DFT results

Task: estimate the optB88-vdW//r2SCAN+rVV10 result for the reaction [CHO2]* + Hf(NMe2)4 → NMe2* + [CHO2]Hf(NMe2)3* (Hf(NMe2)4 = tetrakis(dimethylamido)hafnium) at a full inhibitor layer of HCOOH (bound by HCOOH + OH* → CHO2* + H2O; 6.7 per nm²), less one molecule per cell, on amorphous HfO2 with 6.7×10¹⁴ OH/cm² (A = 1.19 nm² per cell) (remark: not checked against measurements; one patch of a glass that a learned potential made).
Answer: reaction energy (from the separated reactants to the adsorbed products) -1.90 eV

Task: estimate the RPBE//r2SCAN+rVV10 result for the reaction SiMe2(nOct)(NMe2) → SiMe2(nOct)* + NMe2* (SiMe2(nOct)(NMe2) = (dimethylamino)dimethyl(octyl)silane) on bare TiN(100) (1.78 nm² cell) (remark: not checked against measurements).
Answer: reaction energy (from the separated reactants to the adsorbed products, with the surface annealed) 2.35 eV

Task: estimate the rev-vdW-DF2//r2SCAN+rVV10 result for the reaction O-H* + Y(MeCp)3 → O-Y(MeCp)2* + MeCpH (Y(MeCp)3 = tris(methylcyclopentadienyl)yttrium) at a full inhibitor layer of (dimethylamino)trimethylsilane (bound by SiMe3(NMe2) + H* → SiC3H9* + C2H7N; 2.8 per nm²) on amorphous SiO2 with 4.1 OH per nm² (1.45 nm² cell) (remark: not checked against measurements; a product has no bond to the surface, and might desorb; a spectator ligand has slipped on or left its metal; one patch of a glass that a learned potential made; other bonds change too; the slab has a lower form).
Answer: reaction energy (from the separated reactants to the adsorbed products) 2.00 eV and reaction energy (from the separated reactants to the separated products) 2.35 eV